First-principles data

r2SCAN+rVV10 with HSE06 band edges gives F-43m ZnTe(110)/R-3 MgTiO3(10-14) a VBO (ZnTe relative to MgTiO3) of 3.40 eV and a CBO (ZnTe relative to MgTiO3) of 0.16 eV.
r2SCAN+rVV10 with HSE06 band edges gives P4/nmm SmSF(001) on R-3m CuRhO2(01-12) (remark: 4f levels left out) a VBO (SmSF relative to CuRhO2) of -0.97 eV and a CBO (SmSF relative to CuRhO2) of -1.22 eV.
r2SCAN+rVV10 with HSE06 band edges predicts that R-3m CaCN2(01-12)/I4/mmm Bi2O2Se(101) has a VBO (CaCN2 relative to Bi2O2Se) of -0.56 eV.
r2SCAN+rVV10 with dielectric-dependent hybrid r2SCAN band edges gives I-42d ZnGeAs2(100)/I-42d ZnSnP2(100), fit 2 (remark: not checked against measurements) a VBO (ZnGeAs2 relative to ZnSnP2) of 0.44 eV and a CBO (ZnGeAs2 relative to ZnSnP2) of -0.37 eV.
r2SCAN+rVV10 with HSE06 band edges predicts that C2/m Ga4GeO8(001)/I-42d CuInTe2(110) has a VBO (Ga4GeO8 relative to CuInTe2) of -3.24 eV and a CBO (Ga4GeO8 relative to CuInTe2) of 0.18 eV.
r2SCAN+rVV10 with HSE06 band edges gives P63/mmc MoSe2(0001) on R-3m BaSiF6(11-20) a VBO (MoSe2 relative to BaSiF6) of 5.11 eV and a CBO (MoSe2 relative to BaSiF6) of -3.80 eV.
r2SCAN+rVV10 with HSE06 band edges predicts that I-42d CdGeAs2(110)/P-4m2 InGaP2(112) [zincblende (110)] (remark: not checked against measurements) has a VBO (CdGeAs2 relative to InGaP2) of 0.45 eV and a CBO (CdGeAs2 relative to InGaP2) of -0.88 eV.
r2SCAN+rVV10 with HSE06 band edges gives Cmcm La3TaO7(110) on P63/mmc YSF(0001) a VBO (La3TaO7 relative to YSF) of -0.93 eV and a CBO (La3TaO7 relative to YSF) of 0.46 eV.
r2SCAN+rVV10 with HSE06 band edges predicts that I4/mmm Ba2SnO4(001)/Pnma PrScO3(101) (remark: 4f levels left out) has a VBO (Ba2SnO4 relative to PrScO3) of -0.03 eV and a CBO (Ba2SnO4 relative to PrScO3) of -1.68 eV.
r2SCAN+rVV10 with dielectric-dependent hybrid r2SCAN band edges gives I-42d ZnGeAs2(101) on I-42d CuGaSe2(101), fit 2 (remark: this method missed its lab check) a VBO (ZnGeAs2 relative to CuGaSe2) of 0.35 eV and a CBO (ZnGeAs2 relative to CuGaSe2) of 0.00 eV.
r2SCAN+rVV10 with HSE06 band edges predicts that Fm-3m Li2Te(110)/Fm-3m CrN(100) has a VBO (Li2Te relative to CrN) of -0.35 eV and a CBO (Li2Te relative to CrN) of 0.95 eV.
r2SCAN+rVV10 with HSE06 band edges gives Fd-3m C(100) on I4/mmm Sr4As2O(001) a VBO (C relative to Sr4As2O) of -0.85 eV and a CBO (C relative to Sr4As2O) of 2.70 eV.
r2SCAN+rVV10 with HSE06 band edges predicts that Cmcm Sr3Sn2O7(100)/Fm-3m NaCl(100) has a VBO (Sr3Sn2O7 relative to NaCl) of 1.30 eV and a CBO (Sr3Sn2O7 relative to NaCl) of -1.25 eV.
HSE06 hybrid DFT predicts that I-42d CuInTe2(001)/F-43m AgI(100), fit 2 (remark: not checked against measurements) has a VBO (CuInTe2 relative to AgI) of 0.56 eV and a CBO (CuInTe2 relative to AgI) of -0.88 eV.
r2SCAN+rVV10 with dielectric-dependent hybrid r2SCAN band edges gives I-42d CuInTe2(001)/F-43m ZnTe(100), fit 2 (remark: not checked against measurements) a VBO (CuInTe2 relative to ZnTe) of 0.68 eV and a CBO (CuInTe2 relative to ZnTe) of -0.84 eV.
r2SCAN+rVV10 with HSE06 band edges gives Pmn2_1 Ag3PS4(010)/Cmcm La3TaO7(110) a VBO (Ag3PS4 relative to La3TaO7) of 0.59 eV and a CBO (Ag3PS4 relative to La3TaO7) of -2.04 eV.